Simulation summary

Calculations on As on the Hf site (As$_{Hf}$) in m-hafnium oxide (charge state +1) with r2SCAN meta-GGA (remark: such values missed their lab check, which had only other elements; the frozen core may make Hf's shifts 10 to 20% too large) yield a ΔE$_B$(Hf 4f) w.r.t. perfect bulk (initial-state approx., 1 atom, 3.1 Å from defect center) of 0.21 eV, a ΔE$_B$(Hf 4f) w.r.t. perfect bulk (initial-state approx., 1 atom, 3.3 Å from defect center) of 0.34 eV, a ΔE$_B$(Hf 4f) relative to the perfect crystal (initial state, mean of 2 atoms 3.4 Å from the defect centre) of 0.23 eV, a ΔE$_B$(Hf 4f) relative to the perfect crystal (initial state, mean of 2 atoms 3.6 Å from the defect centre) of -0.01 eV and a ΔE$_B$(Hf 4f) w.r.t. perfect bulk (initial-state approx., 1 atom, 3.8 Å from defect center) of 0.51 eV.
Calculations on the complex formed by a Hf-site vacancy and F on the O site (V$_{Hf}$–F$_{O}$) in HZO (HfZrO$_4$) (Pc) (polar orthorhombic polymorph, (001) planes occupied alternately by hafnium and zirconium, defect of net charge -3 at the oxygen position 2.04 to 2.13 Å from 2 Hf and 2.17 Å from 1 Zr) with r2SCAN meta-GGA (remark: such values missed their lab check, which had only other elements; the frozen core may make Hf's shifts 10 to 20% too large) yield a ΔE$_B$(Hf 4f) w.r.t. perfect bulk (initial-state approx., 1 atom, 2.9 Å from defect center) of -0.17 eV.
Calculations on the complex formed by interstitial H and F on the O site (H$_{i}$–F$_{O}$) in hafnon (hafnium silicate) (charge state 0) with r2SCAN meta-GGA (remark: such values missed their lab check, which had only other elements) yield a ΔE$_B$(Hf 4f) w.r.t. perfect bulk (initial-state approx., 1 atom, 2.3 Å from defect center) of 0.30 eV, a ΔE$_B$(Hf 4f) w.r.t. perfect bulk (initial-state approx., 1 atom, 2.5 Å from defect center) of 0.15 eV and a ΔE$_B$(Hf 4f) w.r.t. perfect bulk (initial-state approx., 1 atom, 4.0 Å from defect center) of -0.19 eV.